Computed values

| Formula | Space group | Method | Remark | Energy of mixing from PdCu and ZnCu in the Pm-3m structure [meV/atom] |
|---|---|---|---|---|
| ZnPdCu2 | P4/mmm | LDA | doubtful: the cell and its end members may not have kept one structure | -168.2 |